DFT results

HSE predicts that Si (silicon) has a computed direct band gap of 3.31 eV. Experimentally, it has a smallest direct gap of 3.4 eV (300 K).

HSE gives Ba$_{2}$AgO$_{2}$Br (space group R$\bar{3}$m, rhombohedral) a computed direct band gap of 4.00 eV.

HSE gives Sr$_{2}$AgO$_{2}$Cl (space group R$\bar{3}$m, rhombohedral) a computed direct band gap of 4.39 eV.